Calculated properties

When the reaction MoOF4(g) + 3 CH3CH2OH(g) → Mo(s) + 3 CH3CHO(g) + H2O(g) + 4 HF(g) is calculated with optB88-vdW//rev-vdW-DF2 (remark: this method missed its lab check, putting depositions too far uphill), the electronic reaction energy is 4.17 eV, the reaction free energy with each gas at 1 bar (200 °C) is 1.02 eV, the reaction free energy with each gas at 1 bar (300 °C) is 0.45 eV and the reaction free energy with each gas at 1 bar (400 °C) is -0.13 eV.
When the reaction RuOF4(g) + 2 N2H4(g) → Ru(s) + NHNH(g) + N2(g) + H2O(g) + 4 HF(g) is calculated with r2SCAN+rVV10//rev-vdW-DF2 (remark: this method missed its lab check, putting depositions too far uphill), the electronic reaction energy is -3.40 eV, the reaction free energy with each gas at 1 bar (200 °C) is -6.39 eV, the reaction free energy with each gas at 1 bar (300 °C) is -6.94 eV and the reaction free energy with each gas at 1 bar (400 °C) is -7.50 eV.
When the reaction 1/2 NiSi(s) + SiH2Cl2(g) → 1/2 NiSi2(s) + 1/2 SiCl4(g) + H2(g) is calculated with rev-vdW-DF2 (remark: not checked against measurements), the electronic reaction energy is -0.10 eV, the reaction free energy with each gas at 1 bar (200 °C) is -0.29 eV, the reaction free energy with each gas at 1 bar (300 °C) is -0.32 eV and the reaction free energy with each gas at 1 bar (400 °C) is -0.35 eV.
We ran optB88-vdW//rev-vdW-DF2 on the reaction WOCl4(g) + 4 SiH3CH3(g) → WSi2(s) + 2 SiCl2(g) + CO(g) + 15/2 H2(g) + 3 CH3(g) (remark: this method missed its lab check, putting depositions too far uphill) and found that its electronic reaction energy is 9.18 eV, its reaction free energy with each gas at 1 bar (200 °C) is 3.10 eV, its reaction free energy with each gas at 1 bar (300 °C) is 2.03 eV and its reaction free energy with each gas at 1 bar (400 °C) is 0.95 eV.
We ran RPBE//rev-vdW-DF2 on the reaction Rh(CH2CHCHCH2)Cp(g) + 18 H2O(g) → Rh(s) + 9 CO2(g) + 47/2 H2(g) (remark: this method missed its lab check, putting depositions too far uphill) and found that its electronic reaction energy is 6.39 eV, its reaction free energy with each gas at 1 bar (200 °C) is -4.41 eV, its reaction free energy with each gas at 1 bar (300 °C) is -5.81 eV and its reaction free energy with each gas at 1 bar (400 °C) is -7.28 eV.
We ran RPBE//rev-vdW-DF2 on the reaction Ru(s) + RuO4(g) → 2 RuO2(s) (remark: this method missed its lab check, putting depositions too far uphill) and found that its electronic reaction energy is -1.54 eV, its reaction free energy with each gas at 1 bar (200 °C) is -0.41 eV, its reaction free energy with each gas at 1 bar (300 °C) is -0.18 eV and its reaction free energy with each gas at 1 bar (400 °C) is 0.04 eV.
When the reaction Mo(CO)6(g) + 2 SiH2I2(g) → MoSi2(s) + 6 CO(g) + 4 HI(g) is calculated with optB88-vdW//rev-vdW-DF2 (remark: this method missed its lab check, putting depositions too far uphill), the electronic reaction energy is 6.42 eV, the reaction free energy with each gas at 1 bar (200 °C) is 1.48 eV, the reaction free energy with each gas at 1 bar (300 °C) is 0.55 eV and the reaction free energy with each gas at 1 bar (400 °C) is -0.37 eV.
We ran optB88-vdW//rev-vdW-DF2 on the reaction 60/13 Al3Ta(s) + [Al(N(CH3)2)3]2(g) → 32/13 Al4C3(s) + 6 AlN(s) + 60/13 TaC(s) + 18 H2(g) (remark: this method missed its lab check, putting depositions too far uphill) and found that its electronic reaction energy is -15.32 eV, its reaction free energy with each gas at 1 bar (200 °C) is -28.39 eV, its reaction free energy with each gas at 1 bar (300 °C) is -30.24 eV and its reaction free energy with each gas at 1 bar (400 °C) is -32.14 eV.
When the reaction Co(CO)3(NO)(g) + 4 SiH2I2(g) → CoSi2(s) + 2 SiI4(g) + 3 CO(g) + 4 H2(g) + NO(g) is calculated with r2SCAN+rVV10//rev-vdW-DF2 (remark: this method missed its lab check, putting depositions too far uphill), the electronic reaction energy is 2.10 eV, the reaction free energy with each gas at 1 bar (200 °C) is -0.79 eV, the reaction free energy with each gas at 1 bar (300 °C) is -1.32 eV and the reaction free energy with each gas at 1 bar (400 °C) is -1.86 eV.
When the reaction Ir(EtCp)(chd)(g) + 69/2 N2O(g) → Ir(s) + 13 CO2(g) + 69/2 N2(g) + 17/2 H2O(g) (chd: 1,3-cyclohexadiene) is calculated with rev-vdW-DF2 (remark: this method missed its lab check, putting depositions too far uphill), the electronic reaction energy is -81.63 eV, the reaction free energy with each gas at 1 bar (200 °C) is -98.00 eV, the reaction free energy with each gas at 1 bar (300 °C) is -101.09 eV and the reaction free energy with each gas at 1 bar (400 °C) is -104.24 eV.
When the reaction 4 Ru(acac)3(g) + 26 Al(CH3)2Cl(g) + 12 H2(g) → Ru4Al13(s) + 13 Al(CH3)Cl2(g) + 6 CH3CCC(CH3)O(g) + 6 CH3CHO(g) + 6 CH3CCH(g) + 39 CH3(g) + 12 H2O(g) (acac: acetylacetonate) is calculated with optB88-vdW//rev-vdW-DF2 (remark: this method missed its lab check, putting depositions too far uphill), the electronic reaction energy is 85.63 eV, the reaction free energy with each gas at 1 bar (200 °C) is 52.62 eV, the reaction free energy with each gas at 1 bar (300 °C) is 46.38 eV and the reaction free energy with each gas at 1 bar (400 °C) is 40.22 eV.
We ran optB88-vdW//rev-vdW-DF2 on the reaction 2 RuH2(PF3)4(g) + 3 SiHCl3(g) + H2(g) → Ru2Si3(s) + 8 PF3(g) + 9 HCl(g) (remark: this method missed its lab check, putting depositions too far uphill) and found that its electronic reaction energy is 8.58 eV, its reaction free energy with each gas at 1 bar (200 °C) is 0.27 eV, its reaction free energy with each gas at 1 bar (300 °C) is -1.32 eV and its reaction free energy with each gas at 1 bar (400 °C) is -2.90 eV.
We ran optB88-vdW//rev-vdW-DF2 on the reaction Rh(acac)3(g) + AlI3(g) + 12 H2(g) → RhAl(s) + 15/2 C2H4(g) + 6 H2O(g) + 3 HI(g) (acac: acetylacetonate) (remark: this method missed its lab check, putting depositions too far uphill) and found that its electronic reaction energy is 2.04 eV, its reaction free energy with each gas at 1 bar (200 °C) is -0.17 eV, its reaction free energy with each gas at 1 bar (300 °C) is -0.87 eV and its reaction free energy with each gas at 1 bar (400 °C) is -1.52 eV.
When the reaction Co(acac)3(g) + Al(C2H5)3(g) → CoAl(s) + 15/2 C2H4(g) + 6 CO(g) + 3 H2(g) (acac: acetylacetonate) is calculated with rev-vdW-DF2 (remark: this method missed its lab check, putting depositions too far uphill), the electronic reaction energy is 12.58 eV, the reaction free energy with each gas at 1 bar (200 °C) is 0.69 eV, the reaction free energy with each gas at 1 bar (300 °C) is -1.46 eV and the reaction free energy with each gas at 1 bar (400 °C) is -3.60 eV.
We ran rev-vdW-DF2 on the reaction TaCp(CO)4(g) + 2 SiH3N(CH3)2(g) → TaSi2(s) + 2 CH3NCH2(g) + 5/3 CH3CCH(g) + 4 CO(g) + 19/6 H2(g) (remark: this method missed its lab check, putting depositions too far uphill) and found that its electronic reaction energy is 7.27 eV, its reaction free energy with each gas at 1 bar (200 °C) is 1.37 eV, its reaction free energy with each gas at 1 bar (300 °C) is 0.27 eV and its reaction free energy with each gas at 1 bar (400 °C) is -0.82 eV.
When the reaction Nb(CH3)3Cl2(g) + 37/4 SiH2Cl2(g) → NbSi2(s) + 17/4 SiCl4(g) + 3 SiH3CH3(g) + 3 H2(g) + 7/2 HCl(g) is calculated with rev-vdW-DF2 (remark: this method missed its lab check, putting depositions too far uphill), the electronic reaction energy is -1.27 eV, the reaction free energy with each gas at 1 bar (200 °C) is -2.49 eV, the reaction free energy with each gas at 1 bar (300 °C) is -2.71 eV and the reaction free energy with each gas at 1 bar (400 °C) is -2.94 eV.
We ran optB88-vdW//rev-vdW-DF2 on the reaction 3 Mo(N(CH3)2)4(g) + SiH3CH3(g) → Mo3Si(s) + 12 CH3NCH2(g) + 7 H2(g) + CH4(g) (remark: this method missed its lab check, putting depositions too far uphill) and found that its electronic reaction energy is 8.66 eV, its reaction free energy with each gas at 1 bar (200 °C) is -4.29 eV, its reaction free energy with each gas at 1 bar (300 °C) is -6.57 eV and its reaction free energy with each gas at 1 bar (400 °C) is -8.87 eV.
When the reaction Ru(EtCp)(dmpd)(g) → Ru(s) + 9 C(s) + 5 CH4(g) (dmpd: 2,4-dimethylpentadienyl) is calculated with r2SCAN+rVV10//rev-vdW-DF2 (remark: this method missed its lab check, putting depositions too far uphill), the electronic reaction energy is -5.35 eV, the reaction free energy with each gas at 1 bar (200 °C) is -8.01 eV, the reaction free energy with each gas at 1 bar (300 °C) is -8.50 eV and the reaction free energy with each gas at 1 bar (400 °C) is -8.97 eV.
We ran r2SCAN+rVV10//rev-vdW-DF2 on the reaction 10/3 RhAl(s) + [RhCl(CO)2]2(g) → 4/3 Al2O3(s) + 2/3 AlCl3(s) + 16/3 Rh(s) + 4 C(s) (remark: this method missed its lab check, putting depositions too far uphill) and found that its electronic reaction energy is -12.00 eV, its reaction free energy with each gas at 1 bar (200 °C) is -10.03 eV, its reaction free energy with each gas at 1 bar (300 °C) is -9.63 eV and its reaction free energy with each gas at 1 bar (400 °C) is -9.24 eV.
When the reaction 38/3 CuAl2(s) + Cu(P(CH3)3)Cp(g) → 8/3 Al4C3(s) + 41/3 CuAl(s) + AlP(s) + 7 H2(g) is calculated with rev-vdW-DF2 (remark: this method missed its lab check, putting depositions too far uphill), the electronic reaction energy is -4.44 eV, the reaction free energy with each gas at 1 bar (200 °C) is -8.19 eV, the reaction free energy with each gas at 1 bar (300 °C) is -8.65 eV and the reaction free energy with each gas at 1 bar (400 °C) is -9.12 eV.
We ran optB88-vdW//rev-vdW-DF2 on the reaction Ir(acac)(CO)2(g) + SiH2Cl2(g) → IrSi(s) + CH3C(O)CHCCH2(g) + 1/2 CO2(g) + 3/2 CO(g) + 2 HCl(g) + 1/2 H2O(g) (acac: acetylacetonate) (remark: this method missed its lab check, putting depositions too far uphill) and found that its electronic reaction energy is 2.96 eV, its reaction free energy with each gas at 1 bar (200 °C) is 0.26 eV, its reaction free energy with each gas at 1 bar (300 °C) is -0.25 eV and its reaction free energy with each gas at 1 bar (400 °C) is -0.76 eV.
We ran optB88-vdW//rev-vdW-DF2 on the reaction 4/3 CoAl(s) + CoCp(CO)2(g) → 2/3 Al2O3(s) + 7/3 Co(s) + 23/4 C(s) + 5/4 CH4(g) (remark: this method missed its lab check, putting depositions too far uphill) and found that its electronic reaction energy is -8.74 eV, its reaction free energy with each gas at 1 bar (200 °C) is -8.26 eV, its reaction free energy with each gas at 1 bar (300 °C) is -8.15 eV and its reaction free energy with each gas at 1 bar (400 °C) is -8.04 eV.
We ran r2SCAN+rVV10//rev-vdW-DF2 on the reaction 2 Ni(CO)4(g) + 1/2 Si2H6(g) → Ni2Si(s) + 8 CO(g) + 3/2 H2(g) (remark: this method missed its lab check, putting depositions too far uphill) and found that its electronic reaction energy is 4.08 eV, its reaction free energy with each gas at 1 bar (200 °C) is -0.75 eV, its reaction free energy with each gas at 1 bar (300 °C) is -1.66 eV and its reaction free energy with each gas at 1 bar (400 °C) is -2.56 eV.
We ran RPBE//rev-vdW-DF2 on the reaction 13/3 Al(C2H5)3(g) + TiBr4(g) → Al3Ti(s) + 4/3 AlBr3(g) + 13 C2H4(g) + 13/2 H2(g) (remark: this method missed its lab check, putting depositions too far uphill) and found that its electronic reaction energy is 9.35 eV, its reaction free energy with each gas at 1 bar (200 °C) is -1.87 eV, its reaction free energy with each gas at 1 bar (300 °C) is -3.83 eV and its reaction free energy with each gas at 1 bar (400 °C) is -5.76 eV.